Relaxed structures from a DFT study of Ta substituting for Ti at the coincidence interface of C54 TiSi2(001) with Si-terminated 3C-SiC(111)

They can include metastable forms and reference structures, such as a clean host or a free molecule. Learned potentials proposed many of the starting structures, and made any amorphous part.

A periodic cell (C28Si70TaTi20), relaxed in r2SCAN with the first 23 atoms held:
119
Lattice="7.1153 4.1324 0 -7.1577 4.1324 0 -0.29 -1.2874 25.1803" pbc="T T T"
Si -1.06 2.913 21.237
Si 0.956 5.28 21.221
Si -0.024 -0.039 21.256
Si 2.013 2.316 21.264
Si -4.133 3.515 21.3
Si 4.022 4.667 21.301
Si -2.12 5.855 21.264
C 3.356 1.147 21.791
C 0.277 1.771 21.862
C -2.76 2.281 21.937
C -5.852 2.922 21.937
C 5.426 3.492 21.93
C 2.333 4.121 21.936
C -0.731 4.649 21.858
Ti -1.344 1.059 23.666
Si -1.376 4.418 23.725
Si 1.046 -0.406 23.824
Si 0.933 2.021 23.757
Si 5.71 2.688 23.832
Si -3.173 2.805 23.844
Si 2.775 3.618 23.831
Ti 0.907 5.341 23.764
Ti 3.352 1.139 23.972
Ti 0.062 4.492 0.621
Si -2.324 3.001 0.741
Ti -4.609 4.466 0.742
Ti 4.747 4.51 0.739
Si 0.123 1.752 0.776
Si 2.481 5.963 0.756
Si 0.006 7.233 0.799
Si 2.392 3.071 0.891
Si -2.27 5.919 0.893
Ti 0.093 0.357 2.921
Si -2.241 1.739 2.915
Si 2.481 1.722 2.919
Si -4.73 3.101 2.915
Si 0.031 3.107 2.858
Si 4.812 3.131 2.923
Ti -2.308 4.459 2.91
Ti 2.439 4.52 2.921
Si 0.102 5.868 2.868
Si -1.134 1.019 5.025
Ti -3.484 2.434 5.041
Ti 1.261 2.425 5.021
Si -5.828 3.793 5.042
Si -1.068 3.843 5.022
Si 3.659 3.808 5.044
Si -3.53 5.174 5.046
Ti -1.124 6.549 5.025
Si 1.212 5.167 5.052
Si 1.224 0.993 7.135
Ti -1.114 2.427 7.114
Si 1.296 3.812 7.145
Si 6.069 3.821 7.149
Si 3.61 5.167 7.145
Ti 3.656 2.432 7.204
Si -3.455 3.837 7.177
Si -1.19 5.164 7.171
Ti 1.224 6.553 7.232
Si 0.178 1.871 9.143
Ti 4.834 4.481 9.239
Si -2.301 3.033 9.25
Ti 0.093 4.487 9.284
Si 2.507 5.82 9.317
Si 2.406 3.107 9.361
Ta -4.705 4.484 9.411
Si -2.284 5.935 9.393
Si -0.083 7.193 9.429
Si 0.397 0.596 11.177
Si -2.456 1.633 11.375
Si 3.078 1.999 11.431
Si 0.062 3.107 11.407
Ti -2.249 4.348 11.385
Si -4.435 2.946 11.52
Si 0.093 5.667 11.515
Ti 2.37 4.441 11.615
Ti 5.387 3.301 11.766
Si 0.024 -0.044 13.704
Si 2.045 2.298 13.668
Si -1.044 2.959 13.698
Si 4.074 4.74 13.701
Si -2.114 5.743 13.731
Si -4.127 3.491 13.781
Si 0.921 5.317 13.78
C 5.402 3.469 14.247
C 0.318 1.736 14.302
C 2.342 4.112 14.26
C -2.73 2.338 14.387
C -5.826 2.921 14.414
C -0.715 4.675 14.443
C -3.809 5.259 14.421
Si 0.313 1.729 16.222
Si 5.396 3.49 16.198
Si 2.335 4.098 16.207
Si -2.749 2.323 16.26
Si -5.827 2.918 16.279
Si -0.733 4.678 16.291
Si -3.8 5.269 16.279
C -1.387 1.126 16.836
C 3.699 2.924 16.838
C 1.663 0.553 16.887
C -4.454 1.722 16.86
C 0.644 3.497 16.851
C -2.435 4.09 16.894
C -0.411 6.46 16.872
Si -1.394 1.13 18.741
Si 3.697 2.917 18.748
Si 0.634 3.491 18.742
Si 1.669 0.554 18.771
Si -4.447 1.723 18.755
Si -2.441 4.09 18.771
Si -0.414 6.465 18.753
C -0.03 -0.034 19.375
C 1.992 2.338 19.365
C -1.078 2.901 19.352
C -4.135 3.479 19.39
C 4.031 4.675 19.392
C 0.96 5.272 19.358
C -2.095 5.872 19.367

A periodic cell (C28Si70TaTi20), relaxed in r2SCAN with the first 23 atoms held:
119
Lattice="7.1153 4.1324 0 -7.1577 4.1324 0 -0.29 -1.2874 25.1803" pbc="T T T"
Si -1.06 2.913 21.237
Si 0.956 5.28 21.221
Si -0.024 -0.039 21.256
Si 2.013 2.316 21.264
Si -4.133 3.515 21.3
Si 4.022 4.667 21.301
Si -2.12 5.855 21.264
C 3.356 1.147 21.791
C 0.277 1.771 21.862
C -2.76 2.281 21.937
C -5.852 2.922 21.937
C 5.426 3.492 21.93
C 2.333 4.121 21.936
C -0.731 4.649 21.858
Ti -1.344 1.059 23.666
Si -1.376 4.418 23.725
Si 1.046 -0.406 23.824
Si 0.933 2.021 23.757
Si 5.71 2.688 23.832
Si -3.173 2.805 23.844
Si 2.775 3.618 23.831
Ti 0.907 5.341 23.764
Ti 3.352 1.139 23.972
Ti 0.058 4.489 0.621
Si -2.328 2.999 0.74
Ti -4.612 4.464 0.742
Ti 4.743 4.507 0.736
Si 0.119 1.751 0.776
Si 2.477 5.96 0.756
Si 0.002 7.231 0.798
Si 2.388 3.069 0.891
Si -2.274 5.916 0.892
Ti 0.084 0.355 2.92
Si -2.252 1.734 2.913
Si 2.472 1.718 2.92
Si -4.743 3.1 2.916
Si 0.022 3.105 2.858
Si 4.803 3.129 2.92
Ti -2.318 4.456 2.909
Ti 2.428 4.517 2.922
Si 0.092 5.866 2.867
Si -1.145 1.019 5.021
Ti -3.494 2.435 5.036
Ti 1.247 2.417 5.018
Si -5.841 3.796 5.046
Si -1.084 3.835 5.025
Si 3.648 3.798 5.038
Si -3.543 5.165 5.049
Ti -1.138 6.54 5.02
Si 1.194 5.162 5.053
Ti -1.135 2.416 7.122
Si 1.27 3.801 7.144
Si 6.088 3.816 7.124
Si 3.541 5.166 7.122
Si 1.243 0.996 7.153
Ti 3.644 2.436 7.203
Si -3.504 3.833 7.188
Si -1.204 5.158 7.175
Ti 1.204 6.55 7.232
Si 0.141 1.806 9.172
Ta 4.799 4.484 9.219
Si -2.337 3.057 9.252
Ti 0.078 4.463 9.287
Si 2.472 5.846 9.321
Si 2.379 3.086 9.365
Ti -4.714 4.488 9.408
Si -2.304 5.913 9.396
Si -0.083 7.212 9.44
Si 0.525 0.538 11.242
Si -2.441 1.643 11.407
Si 3.049 1.974 11.425
Si 0.055 3.079 11.411
Ti -2.242 4.352 11.4
Si -4.432 2.976 11.504
Si 0.095 5.657 11.512
Ti 2.374 4.441 11.593
Ti 5.389 3.292 11.769
Si 0.041 -0.043 13.707
Si 2.049 2.296 13.671
Si -1.036 2.956 13.704
Si 4.079 4.74 13.697
Si -2.109 5.742 13.736
Si -4.119 3.49 13.779
Si 0.928 5.316 13.778
C 5.412 3.469 14.241
C 0.325 1.736 14.31
C 2.349 4.111 14.259
C -2.724 2.336 14.388
C -5.815 2.917 14.417
C -0.708 4.674 14.444
C -3.805 5.257 14.423
Si 0.318 1.728 16.226
Si 5.402 3.49 16.196
Si 2.34 4.097 16.207
Si -2.745 2.321 16.261
Si -5.82 2.915 16.28
Si -0.728 4.677 16.292
Si -3.796 5.267 16.279
C -1.383 1.125 16.837
C 3.704 2.923 16.837
C 1.667 0.551 16.889
C -4.449 1.72 16.862
C 0.648 3.497 16.853
C -2.431 4.089 16.895
C -0.406 6.459 16.872
Si -1.391 1.129 18.742
Si 3.7 2.917 18.747
Si 0.636 3.49 18.743
Si 1.672 0.553 18.772
Si -4.444 1.722 18.756
Si -2.438 4.09 18.771
Si -0.412 6.465 18.753
C -0.028 -0.035 19.376
C 1.995 2.338 19.365
C -1.076 2.9 19.352
C -4.132 3.479 19.391
C 4.034 4.674 19.392
C 0.962 5.272 19.358
C -2.093 5.871 19.367

A periodic cell (C28Si70TaTi20), relaxed in r2SCAN with the first 23 atoms held:
119
Lattice="7.1153 4.1324 0 -7.1577 4.1324 0 -0.29 -1.2874 25.1803" pbc="T T T"
Si -1.06 2.913 21.237
Si 0.956 5.28 21.221
Si -0.024 -0.039 21.256
Si 2.013 2.316 21.264
Si -4.133 3.515 21.3
Si 4.022 4.667 21.301
Si -2.12 5.855 21.264
C 3.356 1.147 21.791
C 0.277 1.771 21.862
C -2.76 2.281 21.937
C -5.852 2.922 21.937
C 5.426 3.492 21.93
C 2.333 4.121 21.936
C -0.731 4.649 21.858
Ti -1.344 1.059 23.666
Si -1.376 4.418 23.725
Si 1.046 -0.406 23.824
Si 0.933 2.021 23.757
Si 5.71 2.688 23.832
Si -3.173 2.805 23.844
Si 2.775 3.618 23.831
Ti 0.907 5.341 23.764
Ti 3.352 1.139 23.972
Ti 0.064 4.493 0.619
Si -2.322 3.002 0.741
Ti -4.607 4.466 0.741
Ti 4.749 4.51 0.739
Si 0.124 1.753 0.775
Si 2.483 5.963 0.756
Si 0.008 7.233 0.798
Si 2.394 3.071 0.892
Si -2.268 5.918 0.892
Ti 0.099 0.357 2.919
Si -2.234 1.738 2.915
Si 2.488 1.721 2.918
Si -4.725 3.102 2.916
Si 0.038 3.108 2.855
Si 4.82 3.13 2.922
Ti -2.301 4.458 2.909
Ti 2.445 4.521 2.922
Si 0.107 5.868 2.866
Si -1.123 1.02 5.025
Ti -3.476 2.436 5.038
Ti 1.266 2.42 5.017
Si -5.823 3.798 5.043
Si -1.061 3.839 5.022
Si 3.669 3.807 5.041
Si -3.525 5.168 5.045
Ti -1.116 6.549 5.024
Si 1.218 5.173 5.05
Si 1.274 0.995 7.146
Ti -1.104 2.428 7.118
Si 1.345 3.808 7.124
Si 6.078 3.822 7.147
Si 3.621 5.168 7.14
Ti 3.668 2.434 7.196
Si -3.48 3.836 7.186
Si -1.214 5.165 7.163
Ti 1.235 6.55 7.235
Si 0.183 1.811 9.143
Si -2.314 3.04 9.248
Ti 4.838 4.485 9.237
Ta 0.106 4.472 9.283
Si 2.522 5.828 9.319
Si 2.426 3.08 9.355
Ti -4.694 4.479 9.413
Si -2.283 5.941 9.403
Si -0.09 7.202 9.427
Si 0.445 0.564 11.192
Si -2.462 1.63 11.382
Si 3.069 1.984 11.425
Si 0.056 3.072 11.437
Ti -2.254 4.343 11.39
Si -4.442 2.966 11.506
Si 0.082 5.686 11.535
Ti 2.359 4.435 11.608
Ti 5.381 3.311 11.782
Si 0.02 -0.042 13.705
Si 2.04 2.303 13.667
Si -1.049 2.961 13.705
Si 4.071 4.743 13.7
Si -2.12 5.745 13.735
Si -4.132 3.489 13.778
Si 0.917 5.314 13.786
C 5.397 3.469 14.249
C 0.315 1.738 14.304
C 2.339 4.114 14.262
C -2.734 2.339 14.388
C -5.83 2.92 14.414
C -0.72 4.677 14.446
C -3.816 5.258 14.418
Si 0.311 1.729 16.223
Si 5.393 3.491 16.197
Si 2.333 4.099 16.209
Si -2.752 2.324 16.261
Si -5.829 2.918 16.279
Si -0.737 4.68 16.294
Si -3.804 5.269 16.277
C -1.39 1.127 16.836
C 3.696 2.924 16.838
C 1.66 0.553 16.887
C -4.457 1.723 16.861
C 0.641 3.498 16.852
C -2.439 4.091 16.895
C -0.413 6.461 16.873
Si -1.395 1.13 18.741
Si 3.696 2.917 18.748
Si 0.632 3.491 18.742
Si 1.668 0.554 18.771
Si -4.449 1.723 18.756
Si -2.443 4.091 18.771
Si -0.415 6.466 18.754
C -0.031 -0.034 19.375
C 1.991 2.338 19.366
C -1.08 2.901 19.352
C -4.136 3.48 19.39
C 4.03 4.675 19.392
C 0.959 5.272 19.358
C -2.096 5.872 19.368

A periodic cell (C28Si70TaTi20), relaxed in r2SCAN with the first 23 atoms held:
119
Lattice="7.1153 4.1324 0 -7.1577 4.1324 0 -0.29 -1.2874 25.1803" pbc="T T T"
Si -1.06 2.913 21.237
Si 0.956 5.28 21.221
Si -0.024 -0.039 21.256
Si 2.013 2.316 21.264
Si -4.133 3.515 21.3
Si 4.022 4.667 21.301
Si -2.12 5.855 21.264
C 3.356 1.147 21.791
C 0.277 1.771 21.862
C -2.76 2.281 21.937
C -5.852 2.922 21.937
C 5.426 3.492 21.93
C 2.333 4.121 21.936
C -0.731 4.649 21.858
Ti -1.344 1.059 23.666
Si -1.376 4.418 23.725
Si 1.046 -0.406 23.824
Si 0.933 2.021 23.757
Si 5.71 2.688 23.832
Si -3.173 2.805 23.844
Si 2.775 3.618 23.831
Ti 0.907 5.341 23.764
Ti 3.352 1.139 23.972
Ti 0.066 4.494 0.62
Si -2.32 3.001 0.74
Ti -4.605 4.466 0.741
Ti 4.75 4.51 0.737
Si 0.125 1.753 0.774
Si 2.484 5.963 0.754
Si 0.011 7.232 0.798
Si 2.396 3.071 0.891
Si -2.267 5.92 0.891
Ti 0.106 0.357 2.916
Si -2.228 1.738 2.913
Si 2.494 1.72 2.918
Si -4.718 3.102 2.916
Si 0.045 3.108 2.856
Si 4.827 3.131 2.921
Ti -2.295 4.458 2.905
Ti 2.452 4.521 2.919
Si 0.114 5.868 2.866
Si -1.116 1.019 5.02
Ti -3.468 2.435 5.038
Ti 1.275 2.423 5.017
Si -5.818 3.796 5.041
Si -1.057 3.842 5.018
Si 3.671 3.807 5.04
Si -3.513 5.169 5.043
Ti -1.109 6.548 5.025
Si 1.228 5.166 5.051
Si 1.279 0.993 7.142
Ti -1.092 2.424 7.105
Si 1.321 3.808 7.139
Si 6.093 3.825 7.147
Si 3.627 5.162 7.138
Ti 3.677 2.432 7.189
Si -3.47 3.838 7.183
Si -1.173 5.161 7.17
Ti 1.242 6.551 7.223
Si 0.211 1.865 9.136
Si -2.306 3.008 9.221
Ti 4.849 4.481 9.231
Ti 0.123 4.489 9.268
Si 2.528 5.831 9.31
Si 2.44 3.096 9.355
Ti -4.686 4.485 9.403
Si -2.258 5.952 9.379
Si -0.069 7.19 9.414
Si 0.45 0.571 11.169
Si -2.464 1.642 11.368
Si 3.05 1.983 11.442
Si 0.107 3.103 11.377
Ta -2.23 4.346 11.381
Si -4.467 2.965 11.499
Si 0.104 5.666 11.517
Ti 2.386 4.446 11.605
Ti 5.397 3.32 11.764
Si 0.015 -0.04 13.705
Si 2.036 2.303 13.678
Si -1.09 2.993 13.684
Si 4.071 4.74 13.708
Si -2.127 5.706 13.728
Si -4.122 3.498 13.773
Si 0.914 5.323 13.791
C 5.394 3.458 14.236
C 0.297 1.751 14.284
C 2.337 4.118 14.261
C -2.745 2.335 14.401
C -5.828 2.929 14.412
C -3.824 5.261 14.435
C -0.711 4.682 14.464
Si 0.303 1.734 16.213
Si 5.391 3.488 16.193
Si 2.33 4.101 16.211
Si -2.758 2.323 16.265
Si -5.831 2.923 16.277
Si -0.735 4.682 16.301
Si -3.808 5.272 16.285
C -1.393 1.125 16.834
C 3.694 2.927 16.841
C 1.653 0.558 16.888
C -4.462 1.725 16.865
C 0.64 3.498 16.855
C -2.44 4.092 16.899
C -0.414 6.464 16.876
Si -1.396 1.13 18.739
Si 3.695 2.919 18.749
Si 0.631 3.49 18.743
Si 1.664 0.556 18.771
Si -4.452 1.724 18.757
Si -2.445 4.092 18.772
Si -0.417 6.468 18.755
C -0.033 -0.032 19.378
C 1.99 2.339 19.367
C -1.081 2.901 19.353
C -4.139 3.481 19.391
C 4.029 4.676 19.393
C 0.957 5.273 19.36
C -2.097 5.873 19.369

A periodic cell (C28Si70TaTi20), relaxed in r2SCAN with the first 23 atoms held:
119
Lattice="7.1153 4.1324 0 -7.1577 4.1324 0 -0.29 -1.2874 25.1803" pbc="T T T"
Si -1.06 2.913 21.237
Si 0.956 5.28 21.221
Si -0.024 -0.039 21.256
Si 2.013 2.316 21.264
Si -4.133 3.515 21.3
Si 4.022 4.667 21.301
Si -2.12 5.855 21.264
C 3.356 1.147 21.791
C 0.277 1.771 21.862
C -2.76 2.281 21.937
C -5.852 2.922 21.937
C 5.426 3.492 21.93
C 2.333 4.121 21.936
C -0.731 4.649 21.858
Ti -1.344 1.059 23.666
Si -1.376 4.418 23.725
Si 1.046 -0.406 23.824
Si 0.933 2.021 23.757
Si 5.71 2.688 23.832
Si -3.173 2.805 23.844
Si 2.775 3.618 23.831
Ti 0.907 5.341 23.764
Ti 3.352 1.139 23.972
Ti 0.063 4.496 0.621
Si -2.323 3.005 0.742
Ti -4.608 4.471 0.743
Ti 4.748 4.514 0.739
Si 0.123 1.757 0.776
Si 2.482 5.966 0.756
Si 0.008 7.237 0.799
Si 2.393 3.075 0.892
Si -2.27 5.924 0.893
Ti 0.091 0.363 2.919
Si -2.241 1.744 2.916
Si 2.48 1.727 2.92
Si -4.732 3.108 2.917
Si 0.029 3.113 2.859
Si 4.811 3.137 2.924
Ti -2.309 4.464 2.909
Ti 2.438 4.526 2.922
Si 0.1 5.874 2.869
Si -1.131 1.03 5.027
Ti -3.484 2.445 5.042
Ti 1.26 2.433 5.022
Si -5.832 3.809 5.042
Si 3.656 3.818 5.043
Si -1.072 3.853 5.025
Si -3.528 5.179 5.047
Ti -1.124 6.559 5.028
Si 1.213 5.176 5.055
Si 1.254 1.005 7.146
Ti -1.116 2.437 7.114
Si 1.293 3.818 7.145
Si 3.608 5.178 7.145
Ti 3.656 2.445 7.194
Si 6.064 3.837 7.151
Si -3.488 3.852 7.184
Si -1.197 5.176 7.178
Ti 1.215 6.566 7.225
Si 0.181 1.859 9.145
Si -2.317 3.055 9.243
Ti 4.82 4.494 9.238
Si 2.409 3.077 9.347
Ti 0.094 4.489 9.274
Si 2.504 5.883 9.293
Ti -4.709 4.498 9.398
Si -2.297 5.939 9.395
Si -0.1 7.201 9.429
Si 0.463 0.579 11.191
Si -2.407 1.668 11.379
Si 0.064 3.112 11.407
Ti -2.246 4.354 11.392
Si 3.026 1.956 11.451
Si -4.42 2.996 11.496
Ta 2.379 4.48 11.533
Si 0.04 5.675 11.49
Ti 5.365 3.323 11.766
Si 0.023 -0.049 13.695
Si 2.052 2.273 13.679
Si -1.044 2.95 13.691
Si 4.064 4.736 13.696
Si -2.116 5.744 13.734
Si -4.121 3.49 13.781
Si 0.932 5.307 13.77
C 5.4 3.466 14.242
C 0.319 1.728 14.3
C 2.341 4.092 14.273
C -2.731 2.331 14.386
C -5.823 2.914 14.404
C -0.71 4.671 14.431
C -3.801 5.247 14.437
Si 0.314 1.724 16.221
Si 5.397 3.488 16.194
Si 2.336 4.092 16.215
Si -2.748 2.318 16.259
Si -5.825 2.913 16.272
Si -0.73 4.675 16.285
Si -3.795 5.263 16.286
C -1.386 1.122 16.835
C 3.701 2.92 16.842
C 1.663 0.548 16.887
C -4.454 1.718 16.86
C 0.644 3.493 16.851
C -2.43 4.084 16.896
C -0.409 6.456 16.867
Si -1.393 1.127 18.741
Si 3.699 2.915 18.749
Si 0.633 3.488 18.742
Si 1.669 0.551 18.771
Si -4.446 1.721 18.755
Si -2.438 4.087 18.771
Si -0.413 6.463 18.751
C -0.029 -0.037 19.375
C 1.993 2.336 19.365
C -1.077 2.898 19.353
C -4.134 3.478 19.39
C 4.032 4.673 19.392
C 0.961 5.27 19.357
C -2.093 5.87 19.367

A periodic cell (C28Si70TaTi20), relaxed in r2SCAN with the first 23 atoms held:
119
Lattice="7.1153 4.1324 0 -7.1577 4.1324 0 -0.29 -1.2874 25.1803" pbc="T T T"
Si -1.06 2.913 21.237
Si 0.956 5.28 21.221
Si -0.024 -0.039 21.256
Si 2.013 2.316 21.264
Si -4.133 3.515 21.3
Si 4.022 4.667 21.301
Si -2.12 5.855 21.264
C 3.356 1.147 21.791
C 0.277 1.771 21.862
C -2.76 2.281 21.937
C -5.852 2.922 21.937
C 5.426 3.492 21.93
C 2.333 4.121 21.936
C -0.731 4.649 21.858
Ti -1.344 1.059 23.666
Si -1.376 4.418 23.725
Si 1.046 -0.406 23.824
Si 0.933 2.021 23.757
Si 5.71 2.688 23.832
Si -3.173 2.805 23.844
Si 2.775 3.618 23.831
Ti 0.907 5.341 23.764
Ti 3.352 1.139 23.972
Ti 0.067 4.497 0.62
Si -2.319 3.005 0.741
Ti -4.605 4.47 0.741
Ti 4.75 4.513 0.738
Si 0.126 1.756 0.774
Si 2.485 5.967 0.755
Si 0.011 7.236 0.798
Si 2.396 3.074 0.891
Si -2.267 5.923 0.891
Ti 0.103 0.362 2.917
Si -2.231 1.743 2.914
Si 2.492 1.726 2.919
Si -4.721 3.106 2.916
Si 0.041 3.112 2.856
Si 4.821 3.135 2.922
Ti -2.299 4.464 2.906
Ti 2.448 4.525 2.919
Si 0.11 5.873 2.866
Si -1.118 1.027 5.022
Ti -3.47 2.444 5.04
Ti 1.272 2.43 5.019
Si -5.82 3.807 5.04
Si 3.669 3.816 5.041
Si -1.06 3.853 5.019
Si -3.514 5.178 5.047
Si 1.227 5.177 5.05
Ti -1.112 6.558 5.024
Si 1.283 1.002 7.144
Ti -1.098 2.437 7.107
Si 1.316 3.821 7.135
Si 6.089 3.834 7.146
Si 3.626 5.174 7.14
Ti 3.678 2.445 7.196
Si -3.468 3.847 7.186
Si -1.173 5.174 7.166
Ti 1.245 6.561 7.224
Si 0.199 1.873 9.131
Si -2.286 3.058 9.24
Ti 4.847 4.495 9.232
Si 2.415 3.103 9.349
Ti 0.119 4.496 9.264
Si 2.528 5.839 9.31
Ti -4.684 4.497 9.403
Si -2.269 5.94 9.39
Si -0.073 7.199 9.41
Si 0.457 0.605 11.141
Si -2.452 1.675 11.359
Si 3.048 1.987 11.426
Si 0.074 3.123 11.395
Ti -2.241 4.364 11.377
Si -4.438 2.986 11.5
Si 0.105 5.662 11.495
Ti 2.38 4.452 11.592
Ta 5.413 3.326 11.777
Si 0.006 -0.059 13.72
Si 2.041 2.293 13.663
Si -1.05 2.949 13.688
Si 4.061 4.731 13.711
Si -4.137 3.484 13.775
Si 0.92 5.307 13.773
Si -2.124 5.753 13.76
C 0.314 1.728 14.294
C 5.387 3.469 14.289
C 2.334 4.103 14.267
C -2.736 2.331 14.381
C -5.833 2.911 14.414
C -0.722 4.67 14.433
C -3.817 5.251 14.422
Si 0.309 1.724 16.219
Si 5.389 3.49 16.215
Si 2.331 4.094 16.211
Si -2.753 2.319 16.257
Si -5.831 2.912 16.278
Si -0.738 4.674 16.287
Si -3.805 5.265 16.28
C -1.391 1.126 16.84
C 3.692 2.92 16.846
C 0.638 3.494 16.849
C 1.657 0.549 16.886
C -4.457 1.719 16.861
C -2.439 4.086 16.892
C -0.415 6.455 16.873
Si -1.396 1.13 18.743
Si 0.63 3.489 18.742
Si 1.666 0.552 18.771
Si -4.449 1.721 18.756
Si 3.693 2.915 18.752
Si -2.443 4.088 18.77
Si -0.416 6.462 18.755
C -0.032 -0.036 19.375
C 1.989 2.336 19.366
C -1.081 2.9 19.353
C -4.137 3.478 19.389
C 4.029 4.673 19.392
C 0.959 5.27 19.358
C -2.097 5.87 19.368

A slab (C28Si70TaTi20, net moment 1 μB), relaxed in r2SCAN with the first 23 atoms held:
119
Lattice="7.1153 4.1324 0 -7.1577 4.1324 0 0 0 36.32" pbc="T T F"
Si 2.013 2.316 14.02
Si -1.06 2.913 13.993
Si 0.956 5.28 13.977
Si -2.12 5.855 14.02
Si -0.066 8.226 14.012
Si -4.133 3.515 14.056
Si 4.022 4.667 14.057
C -3.802 5.279 14.547
C 0.277 1.771 14.618
C -0.731 4.649 14.614
C -2.76 2.281 14.693
C 5.426 3.492 14.686
C 2.333 4.121 14.692
C 1.263 7.054 14.693
Ti -1.344 1.059 16.422
Si 0.933 2.021 16.514
Si -1.376 4.418 16.481
Ti 0.907 5.341 16.52
Si -3.173 2.805 16.6
Si 2.775 3.618 16.587
Si -6.112 3.726 16.58
Si -1.448 6.82 16.588
Ti -3.806 5.271 16.728
Si 2.006 2.318 6.502
Si -1.057 2.916 6.504
Si -4.112 3.499 6.5
Si 4.035 4.677 6.502
Si 0.969 5.273 6.504
Si -2.089 5.854 6.5
Si -0.063 8.226 6.503
C 0.304 1.733 7.103
C -2.753 2.316 7.102
C 5.397 3.494 7.097
C 2.332 4.092 7.099
C -0.728 4.682 7.11
C -3.79 5.271 7.101
C 1.302 7.046 7.101
Si 0.304 1.729 9.001
Si -2.756 2.318 8.999
Si 5.394 3.498 8.995
Si 2.331 4.09 8.997
Si -0.733 4.682 9.002
Si -3.792 5.273 8.999
Si 1.302 7.043 9
C -1.395 1.134 9.616
C 3.695 2.912 9.617
C 0.629 3.502 9.614
C -2.433 4.091 9.619
C -5.487 4.681 9.621
C 2.664 5.857 9.62
C -0.396 6.454 9.614
Si -1.398 1.134 11.506
Si 3.695 2.909 11.511
Si 0.625 3.494 11.5
Si -2.439 4.093 11.511
Si -5.484 4.683 11.516
Si 2.671 5.859 11.511
Si -0.405 6.46 11.501
C 1.986 2.336 12.121
C -1.083 2.905 12.113
C -4.131 3.482 12.143
C 0.964 5.272 12.117
C -2.089 5.87 12.121
C -0.07 8.229 12.126
C 4.029 4.672 12.152
Ti -0.23 3.203 18.557
Si -0.165 0.466 18.716
Si -2.612 1.713 18.68
Ti -4.9 3.179 18.683
Ti 4.455 3.22 18.68
Si 2.185 4.675 18.693
Si -0.289 5.941 18.738
Si 2.1 1.778 18.828
Si -2.561 4.63 18.831
Si -0.264 1.814 20.801
Si -0.193 4.582 20.806
Ti -2.599 3.167 20.851
Ti 2.148 3.232 20.854
Si -4.972 4.566 20.862
Si 4.581 4.584 20.864
Si 2.09 5.944 20.858
Si -2.634 5.97 20.865
Ti -0.246 7.336 20.861
Ti 0.967 1.138 22.968
Si -1.36 2.538 22.977
Si 3.366 2.523 22.972
Si -3.825 3.868 22.983
Si 0.915 3.872 22.975
Si 5.687 3.871 22.979
Ti -1.416 5.257 22.973
Ti 3.334 5.271 22.989
Si 0.989 6.659 22.974
Ti -1.404 1.13 25.104
Si -3.756 2.54 25.133
Si 1.012 2.547 25.09
Si -6.196 3.852 25.096
Si -1.498 3.857 25.117
Si 3.321 3.865 25.086
Ti -3.788 5.273 25.104
Ti 0.938 5.269 25.116
Si -1.386 6.649 25.113
Si -0.087 0.561 27.167
Si 2.116 1.775 27.225
Ti 4.484 3.138 27.212
Si 2.136 4.558 27.212
Si -2.61 1.721 27.268
Ti -4.97 3.196 27.325
Ta -0.237 3.201 27.308
Si -2.616 4.592 27.297
Si -0.329 5.904 27.256
Si 0.172 7.454 29.102
Si -4.214 4.89 29.273
Si 2.443 5.709 29.27
Ti -2.447 3.008 29.392
Ti 2.229 3.189 29.362
Ti -1.848 5.937 29.434
Si -0.106 1.786 29.547
Si 4.68 4.467 29.471
Si -0.068 4.149 29.886
